First-principles data

Q: What does r²SCAN + SOC give for BiSb3Te6 in R-3m (remark: The undoped crystal's own electrons and holes change the coefficient by 10 μV/K or more up to 10¹⁸ per cm³ at 300 K, up to 10¹⁹ at 600 K and up to 10²⁰ at 900 K, and the second set's often at heavier doping and lower temperature too. Those values hang on the gap, and on giving electrons and holes the same relaxation time. r2SCAN usually makes a gap too narrow. HSE06 gives these bands a gap of 0.14 eV)?
A: The intrinsic σ/τ along c at 600 K is 1.2 ×10¹⁸ per Ω m s.

Q: What does r²SCAN + SOC give for PbCl2-type ThS2?
A: The ratio of a-axis electrical conductivity to relaxation time at 600 K without doping is 7.6e-06 ×10¹⁸ per Ω m s, the intrinsic electrical conductivity in the b direction divided by the relaxation time at 600 K is 6.9e-06 ×10¹⁸ per Ω m s and the intrinsic σ/τ along c at 600 K is 9.3e-06 ×10¹⁸ per Ω m s.

Q: What does r²SCAN + SOC give for Y6Ge3S14 in P3 (remark: The undoped crystal's own electrons and holes change the coefficient by 10 μV/K or more up to 10¹⁸ per cm³ at 900 K, and the second set's often at heavier doping and lower temperature too. Those values hang on the gap, and on giving electrons and holes the same relaxation time. r2SCAN usually makes a gap too narrow. HSE06 gives these bands a gap of 1.98 eV; The holes are so heavy that they may hop rather than move in bands, which the calculation assumes)?
A: The intrinsic σ/τ along c at 900 K is 0.0024 ×10¹⁸ per Ω m s.

Task: estimate the r²SCAN + SOC result for PtGeS3 in C2/m.
Answer: intrinsic σ/τ at 600 K 1.4e-05 ×10¹⁸ per Ω m s

Task: estimate the HSE06 + SOC result for 3R-CaGe2 in R-3m.
Answer: ratio of a-axis electrical conductivity to relaxation time at 600 K without doping 53 ×10¹⁸ per Ω m s, ratio of a-axis electrical conductivity to relaxation time at 900 K without doping 54 ×10¹⁸ per Ω m s, intrinsic σ/τ along c at room temperature 110 ×10¹⁸ per Ω m s, intrinsic σ/τ along c at 600 K 110 ×10¹⁸ per Ω m s and intrinsic σ/τ along c at 900 K 110 ×10¹⁸ per Ω m s

Task: estimate the r²SCAN + SOC result for CsPdCl3 in Ibam (remark: The undoped crystal's own electrons and holes change the coefficient by 10 μV/K or more up to 10¹⁸ per cm³ at 900 K, and the second set's often at heavier doping and lower temperature too. Those values hang on the gap, and on giving electrons and holes the same relaxation time. r2SCAN usually makes a gap too narrow. HSE06 gives these bands a gap of 3.05 eV; The holes are so heavy that they may hop rather than move in bands, which the calculation assumes).
Answer: intrinsic σ/τ at 900 K 0.00023 ×10¹⁸ per Ω m s

Q: What does HSE06 + SOC give for BeP2 in P41212?
A: The intrinsic σ/τ at 900 K is 2.3e-05 ×10¹⁸ per Ω m s.

Task: estimate the HSE06 + SOC result for Mg2HgZn2Se5 in I-4m2.
Answer: ratio of a-axis electrical conductivity to relaxation time at 900 K without doping 6.9e-05 ×10¹⁸ per Ω m s and intrinsic σ/τ along c at 900 K 4.8e-05 ×10¹⁸ per Ω m s

Q: What does HSE06 + SOC give for Ruddlesden-Popper Ba3Zr2S7 in I4/mmm?
A: The intrinsic σ/τ at 600 K is 6.8e-05 ×10¹⁸ per Ω m s and the intrinsic σ/τ at 900 K is 0.0068 ×10¹⁸ per Ω m s.

Q: What does HSE06 + SOC give for Ag2HgSnSe2S2 in Fmm2?
A: The intrinsic σ/τ along c at room temperature is 1e-05 ×10¹⁸ per Ω m s, the intrinsic σ/τ along c at 600 K is 0.010 ×10¹⁸ per Ω m s and the intrinsic σ/τ along c at 900 K is 0.14 ×10¹⁸ per Ω m s.

Q: What does HSE06 + SOC give for gamma-In2Se3 in P61?
A: The ratio of a-axis electrical conductivity to relaxation time at 900 K without doping is 6.2e-05 ×10¹⁸ per Ω m s and the intrinsic σ/τ along c at 900 K is 5.1e-05 ×10¹⁸ per Ω m s.

Task: estimate the HSE06 + SOC result for Ba4Si2Te5Se3 in P1.
Answer: ratio of electrical conductivity to relaxation time along the highest-conductivity axis at 900 K without doping 3e-05 ×10¹⁸ per Ω m s, undoped conductivity-to-relaxation-time ratio in the second most conductive principal direction at 900 K 2.7e-05 ×10¹⁸ per Ω m s and undoped σ/τ along the least conducting axis at 900 K 7e-06 ×10¹⁸ per Ω m s

Task: estimate the HSE06 + SOC result for NaCd4P3 in R-3m.
Answer: ratio of a-axis electrical conductivity to relaxation time at room temperature without doping 4.2e-06 ×10¹⁸ per Ω m s and intrinsic σ/τ along c at room temperature 1.4e-06 ×10¹⁸ per Ω m s

Task: estimate the r²SCAN + SOC result for MgP2 in P43212.
Answer: ratio of a-axis electrical conductivity to relaxation time at 900 K without doping 0.00044 ×10¹⁸ per Ω m s

Q: What does r²SCAN + SOC give for CsGa7 in R-3m (remark: The undoped crystal's own electrons and holes change the coefficient by 10 μV/K or more up to 10²⁰ per cm³ at 300 K, up to 10²⁰ at 600 K and up to 10²⁰ at 900 K, and the second set's often at heavier doping and lower temperature too. Those values, of which some even have their sign reversed, hang on the overlap, and on giving electrons and holes the same relaxation time. r2SCAN can close a real gap. HSE06 gives these bands no gap)?
A: The intrinsic σ/τ along c at room temperature is 18 ×10¹⁸ per Ω m s, the intrinsic σ/τ along c at 600 K is 16 ×10¹⁸ per Ω m s and the intrinsic σ/τ along c at 900 K is 14 ×10¹⁸ per Ω m s.

Q: What does HSE06 + SOC give for Sr5Mo2N7 in P-1?
A: The intrinsic σ/τ at 900 K is 1.6e-05 ×10¹⁸ per Ω m s.